DFT results

| compound | system | theory | remark | result |
|---|---|---|---|---|
| germanium (space group Fd-3m) substitutionally doped with beryllium to 3.4×10²⁰ atoms/cm³ (0.781 atomic percent) | non-SOC calculation, ordered array of neutral impurities, host at its undoped r2SCAN lattice constants, conduction band edge defined at L | r2SCAN | not checked against measurements | shift on doping of the lowest level into which the conduction band edge splits 0.032 eV; spectral weight of the lowest level into which the conduction band edge splits 75 %; shift on doping of the second-lowest level into which the conduction band edge splits 0.098 eV; spectral weight of the second-lowest level into which the conduction band edge splits 19 % |
| BAs (F-43m) with S on 3.12% of the As sites (1.1×10²¹ cm⁻³) | periodic array of neutral dopants, at the undoped r2SCAN lattice, no spin-orbit coupling | TASK on r2SCAN geometries | not checked against measurements | shift on doping of the lowest level into which the conduction band edge splits -0.144 eV; spectral weight of the lowest level into which the conduction band edge splits 71 %; shift on doping of the second-lowest level into which the conduction band edge splits -0.067 eV; spectral weight of the second-lowest level into which the conduction band edge splits 25 % |
| Si (Fd-3m) substitutionally doped with 1.5×10²¹ cm⁻³ V (3.12 at.%) | periodic dopants in charge state q = 0, undoped lattice parameters from r2SCAN, w/o SOC | HSE06 on r2SCAN geometries | not checked against measurements; its carriers are neither clearly free nor bound | shift on doping of the lowest level into which the conduction band edge splits (majority spin) 0.101 eV; spectral weight of the lowest level into which the conduction band edge splits (majority spin) 67 %; shift on doping of the second-lowest level into which the conduction band edge splits (majority spin) 0.606 eV; spectral weight of the second-lowest level into which the conduction band edge splits (majority spin) 19 % |
| F-43m GaSb containing 5.5×10²⁰ cm⁻³ of Si_Ga defects (3.12% of Ga sites) | periodically repeated neutral impurity, at the pure host's r2SCAN+rVV10 lattice constants, SOC not included | r2SCAN | not checked against measurements | shift on doping of the lowest level into which the conduction band edge splits -0.147 eV; spectral weight of the lowest level into which the conduction band edge splits 69 %; shift on doping of the second-lowest level into which the conduction band edge splits 0.081 eV; spectral weight of the second-lowest level into which the conduction band edge splits 28 % |
| heavily tellurium-doped 4H-SiC (P6_3mc) with 1.56% carbon-site substitution (7.6×10²⁰ cm⁻³) | neutral charge state, periodic dopant images, hexagonal site coordinated by 4 Si, cell held at the pristine r2SCAN lattice, point symmetry m (Cs), SOC neglected | LAK on r2SCAN geometries | not checked against measurements; another form is close in energy, and other methods may prefer it | shift on doping of the lowest level into which the conduction band edge splits -1.125 eV; spectral weight of the lowest level into which the conduction band edge splits 12 %; shift on doping of the second-lowest level into which the conduction band edge splits -0.151 eV; spectral weight of the second-lowest level into which the conduction band edge splits 16 %; shift on doping of the third-lowest level into which the conduction band edge splits -0.028 eV; spectral weight of the third-lowest level into which the conduction band edge splits 58 % |
| 3C-SiC (F-43m) with Tl on 1.56% of the C sites (7.6×10²⁰ cm⁻³) | periodic array of neutral dopants, at the undoped r2SCAN lattice, no spin-orbit coupling | TASK on r2SCAN geometries | not checked against measurements | shift on doping of the lowest level into which the conduction band edge splits (majority spin) -0.267 eV; spectral weight of the lowest level into which the conduction band edge splits (majority spin) 31 %; shift on doping of the second-lowest level into which the conduction band edge splits (majority spin) 0.102 eV; spectral weight of the second-lowest level into which the conduction band edge splits (majority spin) 65 % |
| β-Ga2O3 (space group C2/m) doped with 6.3×10²⁰ cm⁻³ Bi substituting for 1.67% of the Ga | neutral dopants periodically arranged on sites with 6-fold oxygen coordination, undoped lattice constants from r2SCAN, SOC omitted | LAK on r2SCAN geometries | not checked against measurements | shift on doping of the lowest level into which the conduction band edge splits -2.037 eV; spectral weight of the lowest level into which the conduction band edge splits 12 %; shift on doping of the second-lowest level into which the conduction band edge splits 0.169 eV; spectral weight of the second-lowest level into which the conduction band edge splits 87 % |
| GaP:Se (F-43m, [Se] = 1.5×10²¹ cm⁻³, 6.25% of the P sublattice) | periodic dopants in charge state q = 0, undoped lattice parameters from r2SCAN, w/o SOC | LAK on r2SCAN geometries | not checked against measurements | shift on doping of the lowest level into which the conduction band edge splits -0.112 eV; spectral weight of the lowest level into which the conduction band edge splits 83 %; shift on doping of the second-lowest level into which the conduction band edge splits 0.255 eV; spectral weight of the second-lowest level into which the conduction band edge splits 14 % |